First-principles data

With DFT-PBEsol, we obtain for Hf₂Mo in Cmcm (+2% uniaxial strain along [010], other dimensions held) a lowest optical phonon at the zone centre (negative if imaginary) of 73.08 cm⁻¹.
With DFT-r2SCAN, we obtain for Rb₂TlI₃ in Immm (+0.75% biaxial strain in the (001) plane) a lowest optical phonon at the zone centre (negative if imaginary) of 20.74 cm⁻¹.
Calculations on arsenopyrite-type RuSbS with DFT-PBEsol yield a lowest optical phonon at the zone centre (negative if imaginary) of 105.2 cm⁻¹, a mean lattice thermal conductivity at 300 K of 24.48 W/(m K) and a mean lattice thermal conductivity at 300 K with a single isotope of each element of 25.26 W/(m K).
With DFT-PBEsol, we obtain for Ba₄HfGe₃O₁₂ in P4/mmm a lowest optical phonon at the zone centre (negative if imaginary) of 104.4 cm⁻¹, a mean electronic relative permittivity of 5.118 and a long-wavelength refractive index (mean over directions) of 2.262.
With MACE-MPA-0 (machine-learned potential), we obtain for Fe₃Al₂Sn in P3̄m1 a lowest optical phonon at the zone centre (negative if imaginary) of 127.9 cm⁻¹.
With EAM (force field), we obtain for Ta3Mo3Pt2 in R32 a lowest optical phonon at the zone centre (negative if imaginary) of 75.07 cm⁻¹.
Calculations on IrIn₂ in I4/mcm with DFT-HSE06 yield a lowest optical phonon at the zone centre (negative if imaginary) of 59.32 cm⁻¹.
Calculations on TiIrP in F4̄3m with WC yield a lowest optical phonon at the zone centre (negative if imaginary) of 257.3 cm⁻¹.
Calculations on B2 CoGa in Pm3̄m (+2% biaxial strain in the (111) plane) with DFT-HSE06 yield a lowest optical phonon at the zone centre (negative if imaginary) of 211.4 cm⁻¹.
With PBEsol+D3, we obtain for BSi₂P in I4̄2d a lowest optical phonon at the zone centre (negative if imaginary) of 193.1 cm⁻¹.
With DFT-PBEsol, we obtain for CrNi2 in P63/mmc a lowest optical phonon at the zone centre (negative if imaginary) of 75.21 cm⁻¹.
With PET-MAD-S 1.6+D3(BJ) (machine-learned potential), we obtain for Cu₂TeF₆ in R3̄ a lowest optical phonon at the zone centre (negative if imaginary) of -75.37 cm⁻¹.
With vdW-DF2, we obtain for Rb₂CdF₄ in I4/mmm a lowest optical phonon at the zone centre (negative if imaginary) of 42.87 cm⁻¹.
With DFT-r2SCAN, we obtain for InGa₂P₃ in Cmc2₁ (-2.4% biaxial strain in the (100) plane) a lowest optical phonon at the zone centre (negative if imaginary) of 53.60 cm⁻¹, a mean electronic relative permittivity of 9.219 and a long-wavelength refractive index (mean over directions) of 3.036.
With DFT-HSE06, we obtain for C54 titanium digermanide in Fddd a lowest optical phonon at the zone centre (negative if imaginary) of 100.3 cm⁻¹.
Calculations on rutile tin(IV) oxide in P4₂/mnm (+3.6% shear strain between [001] and [110]) with DFT-HSE06 yield a lowest optical phonon at the zone centre (negative if imaginary) of 128.9 cm⁻¹.
Calculations on BeHgCdTe₃ in Imm2 (on the lattice of BeHgZnTe3) with DFT-PBEsol yield a lowest optical phonon at the zone centre (negative if imaginary) of 13.27 cm⁻¹.
With DFT-r2SCAN, we obtain for Mg₂Be₄S₃Se₃ in P3m1 a lowest optical phonon at the zone centre (negative if imaginary) of 38.13 cm⁻¹.
With HISS, we obtain for VRuCu₂ in P4/mmm a lowest optical phonon at the zone centre (negative if imaginary) of 165.0 cm⁻¹.
With DFT-r2SCAN, we obtain for CdPbF₆ in R3̄ a lowest optical phonon at the zone centre (negative if imaginary) of -44.54 cm⁻¹, a mean electronic relative permittivity of 3.165 and a long-wavelength refractive index (mean over directions) of 1.779.
With PET-MAD-S 1.6 (machine-learned potential), we obtain for AgZn₂InO₄ in I4̄2m (-2% uniaxial strain along [110]) a lowest optical phonon at the zone centre (negative if imaginary) of 50.07 cm⁻¹.
Calculations on beta-MoB in Cmcm (+1% biaxial strain in the (010) plane) with DFT-PBEsol yield a lowest optical phonon at the zone centre (negative if imaginary) of 201.3 cm⁻¹.
With DFT-PBEsol, we obtain for InGa₃N₃As in Cm a lowest optical phonon at the zone centre (negative if imaginary) of 68.23 cm⁻¹.
With EAM (force field), we obtain for D019 WCo₃ in P6₃/mmc (-2% uniaxial strain along [0001]) a lowest optical phonon at the zone centre (negative if imaginary) of -93.87 cm⁻¹.